DFT results

## tetragonal LaPdPtGe2 (No. 119)
HSE12 results
electronic density of states near the Fermi level (within about 0.2 eV): 0.389 states/eV per atom

## Hf2O3 (C2/m)
PBEsol results
electronic density of states near the Fermi level (within about 0.2 eV): 0.360 states/eV per atom

## Ti5Mo (Amm2)
r2SCAN results
electronic density of states near the Fermi level (within about 0.2 eV): 1.368 states/eV per atom

## rhombohedral Sc2AsTe (No. 166), +3% uniaxial strain along [11-20], other dimensions held
PBEsol results
electronic density of states near the Fermi level (within about 0.2 eV): 0.482 states/eV per atom
average band velocity magnitude at EF: 4.539 10⁵ m/s
energy relative to the unstrained structure: 8.338 meV/atom
applied uniaxial stress (σ > 0 for tension): 3.941 GPa

## hexagonal Hf2CAs (No. 194), +1% biaxial strain in the (0001) plane
HISS results
electronic density of states near the Fermi level (within about 0.2 eV): 0.331 states/eV per atom
energy relative to the unstrained structure: 3.057 meV/atom
⟨σ∥⟩ (tension positive): 3.234 GPa

## trigonal YAlI (No. 164)
rev-vdW-DF2 results
electronic density of states near the Fermi level (within about 0.2 eV): 0.362 states/eV per atom

## MgLa2NiIn (P4/mmm)
r2SCAN+SOC results
electronic density of states near the Fermi level (within about 0.2 eV): 0.781 states/eV per atom

## CrB-type zirconium monosilicide
HISS results
electronic density of states near the Fermi level (within about 0.2 eV): 0.212 states/eV per atom
average band velocity magnitude at EF: 5.787 10⁵ m/s

## UNi4Zn (F-43m)
PBEsol results
electronic density of states near the Fermi level (within about 0.2 eV): 0.966 states/eV per atom

## rhombohedral AuGa4Sb (No. 166), on the lattice of AuSn4Sb
HLE17 results
electronic density of states near the Fermi level (within about 0.2 eV): 0.503 states/eV per atom

## L12 Pt3Al
LAK results
electronic density of states near the Fermi level (within about 0.2 eV): 0.683 states/eV per atom
average band velocity magnitude at EF: 3.891 10⁵ m/s

## UCoGa5 (P4/mmm), +1% uniaxial strain along [001]
MS-B86bl results
electronic density of states near the Fermi level (within about 0.2 eV): 0.660 states/eV per atom